Boltzmann transport at a constant relaxation time (r2SCAN's bands fitted to HSE06's, with spin-orbit coupling) predicts that NiSiO4 [P-3m1, trigonal] (temperature: 600, bands: hse06, doping: 21) has a Seebeck coefficient with 10²¹ holes per cm³ at 600 K from the bands alone of 131 μV/K, a conductivity mass with 10²¹ holes per cm³ at 600 K of 3.62 mₑ, a complexity factor with 10²¹ holes per cm³ at 600 K of 0.6, a peak power factor with holes at 600 K for 10 fs of 14.7 μW/(cm K²), a peak power factor with holes at 600 K for 10 fs along the best axis of 22.1 μW/(cm K²) and a ratio of the best axis's peak power factor with holes at 600 K to the worst axis's at that doping of 566.4.

a constant relaxation time in r2SCAN with spin-orbit coupling gives Cu4Ge3O8 [R-3m, rhombohedral] (temperature: 600, doping: 21) a Seebeck coefficient with 10²¹ holes per cm³ at 600 K from the bands alone of 213 μV/K.